| Compound | Space group | Functional | Result | experiment |
|---|---|---|---|---|
| Sr2GaTaO6 | C2/m | r2SCAN | ∂E<sub>g</sub>/∂p 16.6 meV/GPa; calculated dE_g/d ln V -3.00 eV; calculated logarithmic volume derivative of the minimum direct bandgap -3.01 eV; hydrostatic bulk modulus 180 GPa | - |
| triclinic SbI<sub>3</sub>Br<sub>2</sub>Cl<sub>6</sub> | P-1 | r2SCAN+rVV10 | ∂E<sub>g</sub>/∂p -162 meV/GPa; calculated dE_g/d ln V 1.54 eV; calculated logarithmic volume derivative of the minimum direct bandgap 1.36 eV; hydrostatic bulk modulus 9.5 GPa | - |
| wurtzite-stannite CdCu<sub>2</sub>GeS<sub>4</sub> | - | r2SCAN | ∂E<sub>g</sub>/∂p 54.9 meV/GPa; calculated dE_g/d ln V -4.18 eV; calculated logarithmic volume derivative of the minimum direct bandgap -4.18 eV; hydrostatic bulk modulus 76.2 GPa | - |
| orthorhombic GaScMnS<sub>4</sub> | Pnma | r2SCAN | ∂E<sub>g</sub>/∂p -42.0 meV/GPa; calculated dE_g/d ln V 2.98 eV; calculated logarithmic volume derivative of the minimum direct bandgap 2.98 eV; logarithmic volume derivative of the magnetic moment 0.14; hydrostatic bulk modulus 70.8 GPa | - |
| Cd2P3Cl | C2/c | r2SCAN | ∂E<sub>g</sub>/∂p 9.8 meV/GPa; calculated dE_g/d ln V -0.47 eV; hydrostatic bulk modulus 48.1 GPa | - |
| RbMnVO4 | P63 | r2SCAN+U | ∂E<sub>g</sub>/∂p -71.3 meV/GPa; calculated dE_g/d ln V 2.32 eV; calculated logarithmic volume derivative of the minimum direct bandgap 2.32 eV; logarithmic volume derivative of the magnetic moment 0.01; hydrostatic bulk modulus 32.6 GPa | - |
| monoclinic PdBiBa<sub>2</sub>O<sub>6</sub> | C2/m | r2SCAN | ∂E<sub>g</sub>/∂p 2.1 meV/GPa; calculated dE_g/d ln V -0.19 eV; calculated logarithmic volume derivative of the minimum direct bandgap -0.39 eV; logarithmic volume derivative of the magnetic moment 0.20; hydrostatic bulk modulus 91.1 GPa | - |
| rhombohedral ZrCaO<sub>3</sub> | R-3 | r2SCAN | ∂E<sub>g</sub>/∂p 13.0 meV/GPa; calculated dE_g/d ln V -1.74 eV; calculated logarithmic volume derivative of the minimum direct bandgap -1.88 eV; hydrostatic bulk modulus 133 GPa | ZrCaO3 (GdFeO3-type perovskite, Pnma): bulk modulus 154 GPa (isothermal, from high-pressure compression) |
| tetragonal W<sub>2</sub>SrBaO<sub>8</sub> | I-4m2 | r2SCAN | ∂E<sub>g</sub>/∂p -6.3 meV/GPa; calculated dE_g/d ln V 0.38 eV; calculated logarithmic volume derivative of the minimum direct bandgap -0.25 eV; hydrostatic bulk modulus 60.7 GPa | - |
| monoclinic K<sub>3</sub>NbOHF<sub>7</sub> | C2/c | r2SCAN | ∂E<sub>g</sub>/∂p -12.4 meV/GPa; calculated dE_g/d ln V 0.32 eV; calculated logarithmic volume derivative of the minimum direct bandgap 0.30 eV; hydrostatic bulk modulus 26.2 GPa | - |
| hexagonal CrSeS | P6<sub>3</sub>mc | r2SCAN+rVV10 | ∂E<sub>g</sub>/∂p -82.2 meV/GPa; calculated dE_g/d ln V 2.57 eV; calculated logarithmic volume derivative of the minimum direct bandgap 0.61 eV; logarithmic volume derivative of the magnetic moment 0.68; hydrostatic bulk modulus 31.3 GPa | - |
| Yb2TeO6 | P321 | r2SCAN | ∂E<sub>g</sub>/∂p 8.7 meV/GPa; calculated dE_g/d ln V -1.24 eV; calculated logarithmic volume derivative of the minimum direct bandgap -1.22 eV; logarithmic volume derivative of the magnetic moment 0.02; hydrostatic bulk modulus 143 GPa | - |
| tetragonal ZrLa<sub>2</sub>N<sub>2</sub>S<sub>2</sub> | I4/mmm | r2SCAN | ∂E<sub>g</sub>/∂p -14.3 meV/GPa; calculated dE_g/d ln V 1.64 eV; calculated logarithmic volume derivative of the minimum direct bandgap 1.64 eV; hydrostatic bulk modulus 115 GPa | - |
| monoclinic C<sub>4</sub>H<sub>2</sub>CoN<sub>2</sub>O<sub>5</sub>S | P2<sub>1</sub> | r2SCAN+rVV10 | ∂E<sub>g</sub>/∂p -30.9 meV/GPa; calculated dE_g/d ln V 0.93 eV; calculated logarithmic volume derivative of the minimum direct bandgap 0.82 eV; logarithmic volume derivative of the magnetic moment -0.03; hydrostatic bulk modulus 30.2 GPa | - |
| monoclinic BaSbO<sub>3</sub> | C2/m | r2SCAN | ∂E<sub>g</sub>/∂p -2.4 meV/GPa; calculated dE_g/d ln V 0.32 eV; calculated logarithmic volume derivative of the minimum direct bandgap 0.00 eV; hydrostatic bulk modulus 136 GPa | - |
| monoclinic La<sub>3</sub>SbO<sub>3</sub> | C2/m | r2SCAN | ∂E<sub>g</sub>/∂p 5.3 meV/GPa; calculated dE_g/d ln V -0.45 eV; calculated logarithmic volume derivative of the minimum direct bandgap -0.85 eV; hydrostatic bulk modulus 84.8 GPa | - |
| lawsonite (CaAl<sub>2</sub>Si<sub>2</sub>O<sub>7</sub>(OH)<sub>2</sub>·H<sub>2</sub>O) | Cmcm | r2SCAN | ∂E<sub>g</sub>/∂p 53.2 meV/GPa; calculated dE_g/d ln V -6.93 eV; calculated logarithmic volume derivative of the minimum direct bandgap -6.93 eV; hydrostatic bulk modulus 130 GPa | - |
| AuAsP2O8 | C2/m | r2SCAN | ∂E<sub>g</sub>/∂p -82.7 meV/GPa; calculated dE_g/d ln V 2.27 eV; calculated logarithmic volume derivative of the minimum direct bandgap 0.60 eV; hydrostatic bulk modulus 27.4 GPa | - |
| CrPSe3 | P21/m | r2SCAN+rVV10 | ∂E<sub>g</sub>/∂p 4.1 meV/GPa; calculated dE_g/d ln V -0.11 eV; calculated logarithmic volume derivative of the minimum direct bandgap -0.81 eV; logarithmic volume derivative of the magnetic moment 0.17; hydrostatic bulk modulus 27.6 GPa | - |
| cubic MnK<sub>2</sub>F<sub>6</sub> | - | r2SCAN+U | ∂E<sub>g</sub>/∂p -11.2 meV/GPa; calculated dE_g/d ln V 0.27 eV; calculated logarithmic volume derivative of the minimum direct bandgap 0.27 eV; logarithmic volume derivative of the magnetic moment 0.03; hydrostatic bulk modulus 23.8 GPa | - |
| beta-Ti<sub>4</sub>Bi<sub>2</sub>O<sub>11</sub> | - | r2SCAN | ∂E<sub>g</sub>/∂p 4.7 meV/GPa; calculated dE_g/d ln V -0.66 eV; calculated logarithmic volume derivative of the minimum direct bandgap -0.69 eV; hydrostatic bulk modulus 140 GPa | - |
| VO(SO4)·6H2O | P-1 | r2SCAN+U+rVV10 | ∂E<sub>g</sub>/∂p -23.4 meV/GPa; calculated dE_g/d ln V 0.58 eV; calculated logarithmic volume derivative of the minimum direct bandgap 0.46 eV; logarithmic volume derivative of the magnetic moment 0.11; hydrostatic bulk modulus 24.9 GPa | - |
| C13H17N3O | Cc | r2SCAN+rVV10 | ∂E<sub>g</sub>/∂p -113 meV/GPa; calculated dE_g/d ln V 1.34 eV; calculated logarithmic volume derivative of the minimum direct bandgap 1.22 eV; hydrostatic bulk modulus 11.8 GPa | - |
| Li4NCl | R-3m | r2SCAN | ∂E<sub>g</sub>/∂p -29.3 meV/GPa; calculated dE_g/d ln V 1.23 eV; calculated logarithmic volume derivative of the minimum direct bandgap -3.62 eV; hydrostatic bulk modulus 42.1 GPa | - |
| rhombohedral InAsF<sub>6</sub> | R-3 | r2SCAN | ∂E<sub>g</sub>/∂p -212 meV/GPa; calculated dE_g/d ln V 4.10 eV; calculated logarithmic volume derivative of the minimum direct bandgap 3.85 eV; hydrostatic bulk modulus 19.3 GPa | - |
| monoclinic RuAsSe | P2<sub>1</sub> | r2SCAN | ∂E<sub>g</sub>/∂p 8.9 meV/GPa; calculated dE_g/d ln V -1.30 eV; calculated logarithmic volume derivative of the minimum direct bandgap -1.01 eV; hydrostatic bulk modulus 146 GPa | - |
| vysotskite (PdS) | P42/m | r2SCAN | ∂E<sub>g</sub>/∂p 5.3 meV/GPa; calculated dE_g/d ln V -0.66 eV; calculated logarithmic volume derivative of the minimum direct bandgap -1.05 eV; hydrostatic bulk modulus 124 GPa | - |
| monoclinic C<sub>14</sub>H<sub>16</sub>N<sub>2</sub>O<sub>6</sub>Zn | P2<sub>1</sub>/c | r2SCAN+rVV10 | ∂E<sub>g</sub>/∂p -27.3 meV/GPa; calculated dE_g/d ln V 0.51 eV; calculated logarithmic volume derivative of the minimum direct bandgap 0.41 eV; hydrostatic bulk modulus 18.6 GPa | - |
| rhombohedral CoSi<sub>64</sub> | R-3m | r2SCAN | ∂E<sub>g</sub>/∂p -9.9 meV/GPa; calculated dE_g/d ln V 0.97 eV; hydrostatic bulk modulus 97.4 GPa | - |
| monoclinic V<sub>2</sub>CdCs<sub>2</sub>O<sub>6</sub>Cl<sub>2</sub> | Cm | r2SCAN | ∂E<sub>g</sub>/∂p 18.3 meV/GPa; calculated dE_g/d ln V -0.41 eV; calculated logarithmic volume derivative of the minimum direct bandgap -0.19 eV; hydrostatic bulk modulus 22.6 GPa | - |
| C26H16N6 | P-1 | r2SCAN+rVV10 | ∂E<sub>g</sub>/∂p -48.7 meV/GPa; calculated dE_g/d ln V 0.56 eV; calculated logarithmic volume derivative of the minimum direct bandgap 0.40 eV; hydrostatic bulk modulus 11.4 GPa | - |
| triclinic C<sub>17</sub>H<sub>16</sub>N<sub>2</sub> | P-1 | r2SCAN+rVV10 | ∂E<sub>g</sub>/∂p -86.0 meV/GPa; calculated dE_g/d ln V 1.00 eV; calculated logarithmic volume derivative of the minimum direct bandgap 0.91 eV; hydrostatic bulk modulus 11.6 GPa | - |